PtAl4 (space group Ccce); DFT-PBEsol; density: 5.786 g/cm³; mean distance to the nearest neighbour: 2.537 Å; lattice constant a: 5.452 Å; lattice constant b: 11.54 Å; lattice constant c: 5.531 Å; mean distance from the Pt site to its 8 nearest neighbours: 2.555 Å
Mn4N (space group P-43m); DFT-PBEsol (remark: doubtful); density: 7.671 g/cm³; mean distance to the nearest neighbour: 1.786 Å; lattice constant a: 3.699 Å; mean distance from the Mn site to its first shell of neighbours: 1.786 Å; vs experiment: Mn4N (Pm-3m): density = 6.789 g/cm³ (X-ray density)